Computed values

PBE run on LiGa2 [Fm-3m, no. 225], in the unit cell of AuGa2 finished: min. optical phonon freq. at Γ (imag. as negative) = 82.52 cm⁻¹